DFT results

| formula | symmetry | theory | result |
|---|---|---|---|
| CuGe<sub>3</sub>Se<sub>4</sub> | Pmn2<sub>1</sub> | r²SCAN | electrons per atom (filled shells, Cu 3d) 9.8; band centre from the Fermi level (filled shells, Cu 3d) -1.87 eV; electrons per atom (filled shells, Ge 4s) 1.8; band centre from the Fermi level (filled shells, Ge 4s) -7.44 eV; electrons per atom (filled shells, Ge 4p) 2.0; electrons per atom (filled shells, Se 4p) 4.4 |
| EuPd3 | Pm-3m | r²SCAN | electrons per atom (filled shells, Eu 5d) 1.9; band centre from the Fermi level (filled shells, Eu 5d) -2.67 eV; electrons per atom (filled shells, Eu 4f) 6.6; band centre from the Fermi level (filled shells, Eu 4f) -0.60 eV; electrons per atom (filled shells, Pd 4d) 9.4; band centre from the Fermi level (filled shells, Pd 4d) -2.28 eV |
| NaBC<sub>6</sub>H<sub>3</sub>F<sub>5</sub> | P2<sub>1</sub> | r2SCAN+rVV10 | electrons per atom (filled shells, F 2p) 5.3; band centre from the valence band top (filled shells, F 2p) -6.08 eV |
| TaFeNiIr | Pmmm | r²SCAN | electrons per atom (filled shells, Ir 5d) 8.0; band centre from the Fermi level (filled shells, Ir 5d) -3.79 eV |
| Pr3SiN3Se2 | R-3 | r²SCAN | electrons per atom (filled shells, Se 4p) 4.7; band centre from the valence band top (filled shells, Se 4p) -1.53 eV |
| NiZn7 | Fm-3m | r²SCAN | electrons per atom (filled shells, Ni 3d) 9.1; band centre from the Fermi level (filled shells, Ni 3d) -1.88 eV; electrons per atom (filled shells, Zn 3d) 10; band centre from the Fermi level (filled shells, Zn 3d) -8.07 eV |
| Al<sub>3</sub>ZnCa<sub>4</sub> | Pmm2 | r²SCAN | electrons per atom (filled shells, Zn 3d) 10; band centre from the Fermi level (filled shells, Zn 3d) -7.17 eV; electrons per atom (filled shells, Al 3p) 3.1; band centre from the Fermi level (filled shells, Al 3p) -1.64 eV |
| Ru<sub>5</sub>Hf<sub>2</sub>B<sub>4</sub> | Pbam | r²SCAN | electrons per atom (filled shells, Hf 5d) 2.8; band centre from the Fermi level (filled shells, Hf 5d) -3.59 eV; electrons per atom (filled shells, Ru 4d) 7.2; band centre from the Fermi level (filled shells, Ru 4d) -3.61 eV; electrons per atom (filled shells, B 2p) 2.4; band centre from the Fermi level (filled shells, B 2p) -4.94 eV |
| InCoSc | Cmcm | r²SCAN | electrons per atom (filled shells, In 5p) 2.6; band centre from the Fermi level (filled shells, In 5p) -2.70 eV |
| NiGe2 | Cmce | r²SCAN | electrons per atom (filled shells, Ni 3d) 8.9; band centre from the Fermi level (filled shells, Ni 3d) -2.66 eV; electrons per atom (filled shells, Ge 4s) 1.5; band centre from the Fermi level (filled shells, Ge 4s) -8.86 eV; electrons per atom (filled shells, Ge 4p) 2.7; band centre from the Fermi level (filled shells, Ge 4p) -4.50 eV |
| Zn<sub>2</sub>Cu<sub>5</sub>Si | I4/mmm | r²SCAN | electrons per atom (filled shells, Cu 3d) 9.8; band centre from the Fermi level (filled shells, Cu 3d) -3.62 eV; electrons per atom (filled shells, Zn 3d) 10; band centre from the Fermi level (filled shells, Zn 3d) -7.93 eV; electrons per atom (filled shells, Si 3p) 3.5; band centre from the Fermi level (filled shells, Si 3p) -4.45 eV |
| CsAg2CrCl8 | P-1 | r2SCAN+U+rVV10 | electrons per atom (filled shells, Cs 5p) 6.0; band centre from the valence band top (filled shells, Cs 5p) -6.51 eV; electrons per atom (filled shells, Ag 4d) 9.5; band centre from the valence band top (filled shells, Ag 4d) -3.31 eV; electrons per atom (filled shells, Cr 3d) 4.5; band centre from the valence band top (filled shells, Cr 3d) -2.31 eV |
| CuInHfS3 | Cmcm | r²SCAN | electrons per atom (filled shells, Cu 3d) 9.6; band centre from the valence band top (filled shells, Cu 3d) -2.53 eV; electrons per atom (filled shells, In 5s) 1.8; band centre from the valence band top (filled shells, In 5s) -3.20 eV; electrons per atom (filled shells, In 5p) 0.9; electrons per atom (filled shells, Hf 5d) 2.7 |
| C12H20N2O2 | P-1 | r2SCAN+rVV10 | electrons per atom (filled shells, N 2p) 3.5; band centre from the valence band top (filled shells, N 2p) -5.93 eV |
| C<sub>14</sub>H<sub>11</sub>Cl<sub>2</sub>NO | Cc | r2SCAN+rVV10 | electrons per atom (filled shells, N 2p) 3.7; band centre from the valence band top (filled shells, N 2p) -5.71 eV; electrons per atom (filled shells, Cl 3p) 5.1; band centre from the valence band top (filled shells, Cl 3p) -3.21 eV |
| GaSc<sub>3</sub>S<sub>2</sub> | Immm | r²SCAN | electrons per atom (filled shells, Sc 3d) 1.9; band centre from the Fermi level (filled shells, Sc 3d) -2.81 eV; electrons per atom (filled shells, Ga 4s) 1.3; band centre from the Fermi level (filled shells, Ga 4s) -6.30 eV; electrons per atom (filled shells, Ga 4p) 2.6; band centre from the Fermi level (filled shells, Ga 4p) -1.57 eV |